First-principles data

## Fe<sub>5</sub>Si<sub>2</sub>S [P4/nmm]
r²SCAN results
calculated band gap: 0.00 eV

## copper manganese vanadium oxide CuMnVO<sub>4</sub> [Pnma], (101) face
r2SCAN+U+rVV10 results
remark: perhaps lowered by a distortion
surface energy: 0.77 J/m2

## manganese zinc germanide MnZnGe [P4/nmm]
the learned potential PET-OMATPES, at its own relaxed structure and not DFT's results
volume in a learned potential, at its own relaxed structure: 14.85 Å³ per atom
formation energy in a learned potential, at its own relaxed structures: -0.112 eV per atom
energy above rivals in a learned potential, at its own relaxed structures: 57 meV per atom

## Cs<sub>4</sub>LiMgFe<sub>2</sub>(CN)<sub>12</sub> [R-3m]
r²SCAN results
remark: the magnetic order is undecided
largest atomic moment: 0.46 μB
magnetisation: 0.02 T
size of the spin polarisation at Fermi level: 100 %
lead of parallel spins over the best other order: 0.0 meV per magnetic atom

## Mn2FeS3 [P4/nmm]
PBEsol results
shear modulus: 34 GPa
Young's modulus: 81 GPa

## titanium iron phosphide Ti<sub>2</sub>Fe<sub>3</sub>P [P6<sub>3</sub>/mmc]
r²SCAN results
volume: 12.7 Å³/atom

## Cr-Co-Ga compound Cr<sub>2</sub>CoGa [Pmma]
r²SCAN results
formation energy: -0.05 eV/atom

## Sr-Hg-In compound Sr<sub>2</sub>HgIn [Fm-3m]
r2SCAN+rVV10 results
magnetic moment: 0.00 μB/atom

## Ru3Bi5 [P21/m]
r2SCAN+rVV10 results
calculated band gap: 0.00 eV

## gold iridium oxide Au<sub>2</sub>IrO<sub>3</sub> [C2/m]
r²SCAN results
density: 12.48 g/cm³
energy above competing phases: 158 meV/atom
cohesive energy: 4.10 eV/atom
states at Fermi level: 0.20 per eV per atom

## FeGeO<sub>3</sub>(OH) [Cc]
r²SCAN results
calculated band gap: 1.46 eV

## magnesium titanium selenide Mg<sub>2</sub>Ti<sub>2</sub>Se<sub>5</sub> [P1]
r2SCAN+rVV10 results
remark: the magnetic order is undecided
largest atomic moment: 0.81 μB
magnetisation: 0.06 T
size of the spin polarisation at Fermi level: 23 %

## hexagonal MnNiGa [P63/mmc]
r²SCAN results
magnetic moment: 1.33 μB/atom

## Ti4O3N [Pm-3m]
r²SCAN results
density: 5.44 g/cm³
energy above competing phases: 207 meV/atom
cohesive energy: 6.39 eV/atom
states at Fermi level: 0.58 per eV per atom

## BaSrYNbO<sub>6</sub> [F-43m]
r²SCAN results
magnetic moment: 0.00 μB/atom

## NaSbO3 [Pm-3m]
r²SCAN results
calculated least direct gap: 1.58 eV
experiment: NaSbO3 (ilmenite, R-3): band gap = 3.6 eV